DFT-r2SCAN gives sodium barium strontium silicide (Na2Ba5Sr10Si32) (P1) a formation energy of -0.37 eV per atom.
DFT-r2SCAN gives the (211) surface of Ba4Be3Si20 (Pm-3n) a surface energy of 0.92 J/m².
DFT-r2SCAN predicts that FeCo2Pt3 (Cmmm) has a magnetic moment of 1.42 μB per atom.
DFT-r2SCAN predicts that scandium sulfide (Sc2S3) (R-3c) has a density of 2.92 g/cm³, an energy above competing phases of 36 meV/atom and a cohesive energy of 5.53 eV/atom. As measured, Sc2S3 (Fddd) has a cohesive energy of 5.71 eV per atom (heats of formation). As measured, Sc2S3 (orthorhombic, Fddd) has a density of 2.91 g/cm³ (298 K).
DFT-r2SCAN gives the (110) face of iron nickel aluminum silicide (Fe3Ni24AlSi4) (Pm-3m) a surface energy of 2.50 J/m².
DFT-r2SCAN predicts that silver aluminum titanium oxide (AgAlTi2O6) (P31m) has a formation energy of -2.80 eV per atom.
DFT-HSE06 predicts that potassium silver fluoride (K3Ag5F16) (P422) has a theoretical band gap of 1.79 eV.
DFT-r2SCAN gives Nb4Tc2O17 (P321) a magnetic moment of 0.00 μB per atom.
r2SCAN+U predicts that SrMn3O4 (P21) has a largest atomic moment of 4.11 μB, a magnetisation of 0.00 T and a lead of parallel spins over the best other order of -88.2 meV per magnetic atom.
DFT-r2SCAN gives PdGeF6(311) surface (Fm-3m) a surface energy of 0.45 J/m².
DFT-r2SCAN gives intermetallic Nb2Mn(103) surface (I4/mmm) (no spin) a work function of 4.46 eV.
DFT-r2SCAN gives titanium ruthenium gallium germanide (Ti3RuGa2Ge3) (I4mm) a formation energy of -0.27 eV per atom.
r2SCAN+rVV10 predicts that ZnGa3ON3 (P1) has a shear modulus of 91 GPa and a Young's modulus of 234 GPa.
DFT-r2SCAN predicts that Ge(116) surface (I-42d) (remark: may be polar) has a surface energy of 0.79 J/m². In the lab, Ge (Fd-3m) shows a surface energy of 1.06 J/m² ({111} implied).
r2SCAN+U gives iron oxide (FeO) (I41/acd) a largest altermagnetic splitting of 1.29 eV, a mean altermagnetic splitting of 0.397 eV and a lead of the best altermagnetic order over the best other of 10.8 meV per magnetic atom.
DFT-r2SCAN gives intermetallic Ti2ReIr (P4/mmm) a density of 13.28 g/cm³, an energy above competing phases of 23 meV/atom, a cohesive energy of 6.83 eV/atom and a states at Fermi level of 0.26 per eV per atom.
DFT-r2SCAN gives tetragonal BiCoO3 (P4mm) a bulk modulus of 87 GPa.
DFT-r2SCAN predicts that Y3Sc4Zr3Rh6B14 (P6/mmm) has a volume of 12.6 Å³ per atom.
r2SCAN+U gives sodium manganese oxide (NaMnO2) (I-42d) a density of 3.79 g/cm³ and an energy above competing phases of 212 meV/atom. When NaMnO2 (β, Pmmn) is measured, the density is 4.2 g/cm³.
DFT-r2SCAN predicts that intermetallic ScNb2Pd (P4/nmm) has a density of 7.78 g/cm³, an energy above competing phases of 19 meV/atom, a cohesive energy of 5.68 eV/atom and a states at Fermi level of 0.97 per eV per atom.
DFT-r2SCAN gives the (110) face of magnesium zinc selenide (MgZn2Se3) (Cmc21) a surface energy of 0.40 J/m².
DFT-r2SCAN predicts that niobium chromium iron carbide (Nb3CrFe2C) (Fd-3m) has a volume of 13.6 Å³ per atom.
r2SCAN+U predicts that CaLaCoRuO6 (P21) has a density of 6.03 g/cm³ and an energy above competing phases of -30 meV/atom.
DFT-r2SCAN predicts that intermetallic La3Fe4Sn13 (Pm-3n) has a largest atomic moment of 2.43 μB, a magnetisation of 0.00 T, a size of the spin polarisation at Fermi level of 0.00 % and a lead of parallel spins over the best other order of -32 meV per magnetic atom.